{"compound": "WIrZn intermetallic", "space_group": "P4/nmm", "method": "r2SCAN", "C11 [GPa]": 468, "C12 [GPa]": 97.5, "C13 [GPa]": 154, "C33 [GPa]": 250, "C44 [GPa]": 101, "C66 [GPa]": 88.0}